Computed values

formula; symmetry; method; remark; ΔHf [eV atom⁻¹]
MgVGe; P4/nmm; r2SCAN; doubtful: it includes the strain energy of another functional's geometry; -0.30
ordered WS1.5Te0.5; Cm; HSE06+D3(BJ); doubtful: it includes the strain energy of another functional's geometry; -0.75
Fe2CoNiGe8; Immm; PET-OMat-S (machine-learned potential); -; -0.04
Ba2Sb2Zn; Cmc21; PBEsol; -; -0.84
InRh4Se8; F-43m; OFR2; doubtful: it includes the strain energy of another functional's geometry; -0.48
BNbO4; F-43m; SevenNet-l3i5 (machine-learned potential); -; -2.42
CuSnO3 (copper metastannate); Pmma; r2SCAN+D3(BJ); -; -1.23
GeO8Si2Sn; Pm; PBEsol; -; -2.20